First-principles data

Within PBEsol, the band of the bend of OH bonded to Ru and Si (one mode per cell) at the reacting site before the step O-Ru(C5H5)* + H2O → O-Ru(OH)* + CpH (earlier: RuCp2 binds at O-H and loses Cp as CpH) on α-cristobalite SiO2(101) with 4.9 single silanols per nm² (1.6 nm² cell) (remark: such values missed their lab check in r2SCAN+rVV10) is found to have a harmonic normal-mode frequency of 939 cm-1.